Simulation summary

crystal, system, functional, remark, result
Mg-substituted wurtzite ZnS (25% cation-site substitution), "zero external stress, single Zn36Mg12S48 SQS cell, lowest-lying free (unconstrained) switching path found, 48-f.u. cell", DFT (r2SCAN), not checked against measurements, polarisation switching barrier 70.5 meV per formula unit
"polar orthorhombic (Pca21) HfO2 with Y on 6.25% of the cation sites and compensating vacancies on 1.56% of the O sites, with the dopants filling adjacent cation planes in turn, normal to the polar phase's c axis", "stress-free, Hf30Y2O63 cell, uniform polarization reversal through the tetragonal structure", HSE06 on r2SCAN+rVV10 geometries, not checked against measurements, polarisation switching barrier 65.5 meV per formula unit
wurtzite AlN with Zn on 8.33% of the cation sites and Ti on 8.33% of the cation sites, "(0001) film at +3% biaxial strain, one quasi-random Al40Zn4Ti4N48 cell, uniform polarization reversal through the layered hexagonal structure", DFT (r2SCAN), not checked against measurements, "polarisation switching barrier 169.9 meV per formula unit; ΔE(reversed − initial), same dopant site occupancy 2.9 meV per formula unit; c-axis spontaneous polarization, half the polarization change on switching 115.6 μC/cm2"
w-Al0.75Sc0.25N with 6.25% Zr and 2.08% compensating vacancies on the cation sublattice, "(0001) thin film, in-plane biaxial strain 0%, one Al32Sc12Zr3N48 quasirandom supercell, homogeneous ferroelectric switching along the path through the planar h-BN-like configuration", DFT (PBEsol), not checked against measurements, "polarisation switching barrier 160.1 meV per formula unit; ΔE(reversed − initial), same dopant site occupancy 8.6 meV per formula unit; c-axis spontaneous polarization, half the polarization change on switching 99.1 μC/cm2"
w-AlN with 6.25% Hf and 2.08% compensating vacancies on the cation sublattice, "(0001) thin film, in-plane biaxial strain -3%, one Al44Hf3N48 quasirandom supercell, homogeneous ferroelectric switching along the path through the planar h-BN-like configuration", r2SCAN+rVV10, not checked against measurements, "polarisation switching barrier 580.8 meV per formula unit; ΔE(reversed − initial), same dopant site occupancy 3.6 meV per formula unit; c-axis spontaneous polarization, half the polarization change on switching 143.1 μC/cm2"
"calcium- and titanium-codoped wurtzite AlN, with 16.7% and 16.7% of cation sites occupied, respectively", "(0001) film, biaxial strain ε = +1%, one Al32Ca8Ti8N48 quasirandom cell, lowest-lying unconstrained +P to −P path found, 48 f.u.", r2SCAN+rVV10, not checked against measurements, polarisation switching barrier 47.8 meV per formula unit
polar Pca2₁ HfO2 containing Lu on 6.25% of cation sites together with compensating O-site vacancies on 1.56% of O sites, "(111) film, biaxial strain ε = 0%, one Hf30Lu2O63 quasirandom cell, lowest-lying unconstrained +P to −P path found, 32 f.u.", DFT (PBEsol), not checked against measurements, polarisation switching barrier 43.5 meV per formula unit
"ZrO2:Ti (Pca2₁, Ti on 12.5% of cation sites)", "Zr28Ti4O64 SQS (one configuration), (111) film strained biaxially by +2%, collective polarization reversal, anions crossing the cation planes, Pbcm-mediated", r2SCAN+rVV10, not checked against measurements; the polar phase is strongly distorted, "polarisation switching barrier 139.6 meV per formula unit; ΔE(reversed − initial), same dopant site occupancy 6.9 meV per formula unit; c-axis spontaneous polarization, half the polarization change on switching 83.9 μC/cm2; out-of-plane component of the spontaneous polarization (P_s) 48.0 μC/cm2"
"Mg,W-codoped polar orthorhombic HfO2 (Pca2₁) with 3.12% Mg and 3.12% W on the cation sites", "zero stress, single Hf30MgWO64 SQS, homogeneous polarization switching via the tetragonal phase", HSE06 on r2SCAN+rVV10 geometries, "not checked against measurements; the tetragonal structure is no minimum here, so the path may pass by others", polarisation switching barrier 67.9 meV per formula unit
Mg-substituted wurtzite BeO (16.7% cation-site substitution), "zero external stress, single Be40Mg8O48 SQS cell, lowest-lying free (unconstrained) switching path found, 48-f.u. cell", DFT (PBEsol), not checked against measurements, polarisation switching barrier 40.8 meV per formula unit
Zn-substituted wurtzite BeO (33.3% cation-site substitution), "zero pressure, single Be32Zn16O48 SQS realization, uniform (no nucleation or domain walls) switching through the layered hexagonal structure", DFT (LDA), not checked against measurements, "polarisation switching barrier 280.9 meV per formula unit; ΔE(reversed − initial), same dopant site occupancy 0.9 meV per formula unit"
"lithium- and silicon-codoped wurtzite AlN, with 2.08% and 4.17% of cation sites occupied, respectively", "zero pressure, single Al45Si2LiN48 SQS realization, uniform (no nucleation or domain walls) switching through the layered hexagonal structure", r2SCAN+rVV10, not checked against measurements, "polarisation switching barrier 222.9 meV per formula unit; ΔE(reversed − initial), same dopant site occupancy -0.4 meV per formula unit; c-axis spontaneous polarization, half the polarization change on switching 135.3 μC/cm2"